Computed values

r2SCAN meta-GGA predicts that Ge2MoN4 (Imma) has a K_0 of 236 GPa.
GGA-PBEsol predicts that Sc3Hf3Ru8Bi2 (Pm-3m) has a K_0 of 192 GPa.
r2SCAN meta-GGA gives Sr2Bi2O2S3 (C2/m) a K_0 of 49 GPa.
r2SCAN meta-GGA gives HfTe (P-6m2) a K_0 of 108 GPa.
r2SCAN+rVV10 predicts that CsHf2As3 (P-3m1) has a K_0 of 63 GPa.
r2SCAN+rVV10 gives layered monoclinic germanium disulphide a K_0 of 15 GPa. Experiment gives GeS2 (amorphous) a bulk modulus of 13.5 GPa.
r2SCAN meta-GGA gives LaCu3Ga2Rh2O12 (Pn-3) a K_0 of 227 GPa.
r2SCAN meta-GGA predicts that LaNi (Cmcm) has a K_0 of 54 GPa.
r2SCAN meta-GGA predicts that TiO2 (titanium(IV) oxide) (Pbcn) has a K_0 of 224 GPa. In experiments on TiO2 (tetragonal), the bulk modulus is 215 GPa (single crystal, adiabatic, ultrasonic).
r2SCAN+D4 predicts that Bi3Sb (R-3m) has a K_0 of 32 GPa.
DFT-LDA predicts that Pt3AgB (P-62m) has a K_0 of 248 GPa.
r2SCAN meta-GGA predicts that Ti3GeSi2 (Cmcm) has a K_0 of 148 GPa.
r2SCAN meta-GGA gives AcAsS (P4mm) a K_0 of 66 GPa.
r2SCAN+rVV10 predicts that Sr2La2Bi3 (I2_13) has a K_0 of 42 GPa.
r2SCAN meta-GGA gives Zn2Be2TeSe3 (Pc) a K_0 of 67 GPa.
r2SCAN meta-GGA gives Gd8Si4O19 (P1) a K_0 of 125 GPa.
r2SCAN meta-GGA predicts that Pd9Zn9Si2 (P2/m) has a K_0 of 144 GPa.
r2SCAN meta-GGA predicts that Te3SO12 (P-1) has a K_0 of 45 GPa.
r2SCAN meta-GGA predicts that Li2Mg3W5N10 (Cmcm) has a K_0 of 247 GPa.
r2SCAN meta-GGA gives Ba4Ca8H21F3 (P321) a K_0 of 43 GPa.
r2SCAN meta-GGA gives BaSc4Ru3Sb (P4/nmm) a K_0 of 59 GPa.
r2SCAN+D4 predicts that GaAl2Se3 (C2/m) has a K_0 of 25 GPa.
r2SCAN meta-GGA predicts that Sm2IrB3 (P6/mmm) has a K_0 of 149 GPa.
r2SCAN meta-GGA predicts that FeRu2Bi (Fm-3m) has a K_0 of 187 GPa.